Calculations on TaRuNiAl (F-43m) with PET-OMat-S (machine-learned potential) yield a volume of 14 Å³ per atom.

With r2SCAN meta-GGA, we obtain for Zn2SrRbKSe4 (#8) a hole mass (harmonic mean over directions) of 0.816 m_e.

With RPA@r2SCAN, we obtain for CaO (#194) an energy relative to the rocksalt structure of 117.3 meV/atom.

With PET-OMat-S (machine-learned potential), we obtain for GaZn2Rh (#194) a lowest optical phonon at the zone centre (negative if imaginary) of 64.60 cm⁻¹.

Calculations on Rb2Sc2F4BrCl3 (I4mm) with DFT (PBEsol) yield a static dielectric constant of 8.

With DFT (PBEsol), we obtain for Nb2SrBa3O9 (#164) a calculated band gap of 3.1 eV.

With HSE06 hybrid DFT, we obtain for Ir2ZrCa (#123) (-4.5% biaxial strain parallel to (001), zero out-of-plane strain) (remark: doubtful) a mean Fermi velocity of 8.625 10⁵ m/s.

Calculations on AlGaB2N4 (#38) with DFT (PBEsol) yield a longitudinal speed of sound in a polycrystal of 10.70 km/s, a transverse speed of sound in a polycrystal of 6.363 km/s and an elastic Debye temperature of 1039 K.